Calculated properties

[rev-vdW-DF2] Ga₂AlNAs₂ [I-4m2], (100) slab, d_slab = 5.7 Å: electron work function = 4.8 eV
[GGA-PBEsol] Nb₂CrFe [P4/mmm], (110) slab, d_slab = 4.3 Å: electron work function = 4.4 eV
[GGA-PBEsol] VTaC₂ [P4/mmm], (110) slab, d_slab = 4.3 Å: electron work function = 3.7 eV
[r2SCAN+D3(BJ)] TaWS4 [Pm], sheet, 1 layer: electron work function = 6.0 eV
[GGA-PBEsol] Fe3Sn, (0001) film, about 8 Å thick, with Ge for the outermost Sn: electron work function = 4.7 eV
[r²SCAN] ZrSnSe2Te2 [Pm], sheet, 1 layer (remark: doubtful): electron work function = 5.5 eV
[r2SCAN+D3(BJ)] AgSe [F-43m], (110) surface, 10.5 Å film: electron work function = 6.0 eV
[GGA-PBE] ε-FeSi, (001) slab, d_slab = 6.6 Å (remark: doubtful): electron work function = 4.7 eV
[GGA-PBEsol] RuNiAl₂ [P4/mmm], (110) slab, d_slab = 4.2 Å: electron work function = 4.8 eV
[GGA-PBEsol] YGa₂ [P6/mmm], (11-20) slab, d_slab = 6.4 Å: electron work function = 4.0 eV
[r²SCAN] WTiC2 [P-6m2], (11-20) surface, 7.2 Å film: electron work function = 4.1 eV
[LDA] CoSi, (110) film, about 10 Å thick, with Pd for the outermost Co: electron work function = 5.3 eV
[RPBE] VN, (11-20) film, about 8 Å thick, with Ti for the outermost V: electron work function = 3.5 eV
[GGA-PBEsol] Cu₂NiSn [Pmn2₁], (100) slab, d_slab = 6.4 Å: electron work function = 4.7 eV
[GGA-PBEsol] GeSb₂Te₄ [R-3m], (10-11) slab, d_slab = 3.8 Å: electron work function = 4.9 eV
[PW91] Cu₃Sn, (0001) film, slab thickness of about 9 Å: electron work function = 4.5 eV